First-principles data

compound, space group, case, theory, combined contribution of all magnesium atoms to the net spin magnetisation [electrons], combined contribution of all oxygen atoms to the net spin magnetisation [electrons], combined contribution of all rhodium atoms to the net spin magnetisation [electrons]
MgO, Fm-3m, "Rh on Mg's site, charge -1, spin 1, about Oh symmetry", r2SCAN on HSE06 geometries, 0.01, 0.38, 1.62